Calculated properties

With PBEsol on HSE06 geometries, we obtain for a nitrogen–aluminum divacancy in aluminium nitride (AlN) (charge +3, spin 3/2, about Cs symmetry, nucleus: Al with 4 N at 1.87 to 1.89 Å, 1.89 Å from the atom with the most spin, mean of 2 alike, the higher in isotropic coupling's size of 2 such) (remark: a state with opposed spins is lower; the ground state is unsure) a quadrupole coupling constant C<sub>Q</sub>(²⁷Al) of 3.89 MHz and a Voronoi spin population of the atom of 0.002 electrons.